Simulation summary

Compound, Symmetry, System, Method, Remark, Result
orthorhombic MnNi5Ga6, Immm, under biaxial strain of +2% in the (001) plane, DFT (PBEsol), not the ground state, "density of states within about 0.4 eV of the Fermi level 0.571 states/eV per atom; spin polarisation near the Fermi level -6.38 %; largest spin moment on one atom 2.136 μB; energy relative to the unstrained cell 6.467 meV/atom; mean in-plane stress, positive in tension 4.128 GPa"
monoclinic RuInO4, P21/c, under biaxial strain of -1.5% in the (001) plane, DFT (PBEsol), -, density of states within about 0.4 eV of the Fermi level 0.613 states/eV per atom; spin polarisation near the Fermi level -4.80 %; largest spin moment on one atom 0.528 μB
orthorhombic LaScAl4, Pmma, -, DFT-LDA, -, density of states within about 0.4 eV of the Fermi level 0.567 states/eV per atom
tetragonal MnRu2As, P4/mmm, collinear up-up-down state, r2SCAN meta-GGA, -, density of states within about 0.4 eV of the Fermi level 0.618 states/eV per atom; spin polarisation near the Fermi level 14.04 %; largest spin moment on one atom 3.677 μB
hexagonal TaIr3Al2, P63/mmc, -, rVV10, -, density of states within about 0.4 eV of the Fermi level 0.417 states/eV per atom
tetragonal GdCo2Ge2, I4/mmm, -, PBEsol+U, -, density of states within about 0.4 eV of the Fermi level 0.702 states/eV per atom; largest spin moment on one atom 6.936 μB
hexagonal Ba5Ga5Sn, P-6m2, under biaxial strain of -2.4% in the (0001) plane, r2SCAN meta-GGA, -, "density of states within about 0.4 eV of the Fermi level 0.394 states/eV per atom; energy relative to the unstrained cell 7.032 meV/atom; mean in-plane stress, positive in tension -1.270 GPa"
cubic La3Hg3Bi4, I-43d, lattice fixed to that of La3Au3Bi4, DFT (PBEsol), -, density of states within about 0.4 eV of the Fermi level 0.541 states/eV per atom
Fe2Co2Ni5Au3, Cm, -, DFT (PBEsol), -, density of states within about 0.4 eV of the Fermi level 0.919 states/eV per atom; spin polarisation near the Fermi level -61.24 %; largest spin moment on one atom 2.816 μB
triclinic Ti8FeCo3In4, P1, at 4 GPa, DFT (PBEsol), -, density of states within about 0.4 eV of the Fermi level 0.891 states/eV per atom
rhombohedral Cs4CrSiBr12, R-3m, -, DFT-LDA, -, density of states within about 0.4 eV of the Fermi level 0.742 states/eV per atom; spin polarisation near the Fermi level 30.08 %; largest spin moment on one atom 2.201 μB
tetragonal CrPd5Te, P4/mmm, at 16 GPa, DFT (PBEsol), -, density of states within about 0.4 eV of the Fermi level 0.717 states/eV per atom; largest spin moment on one atom 3.103 μB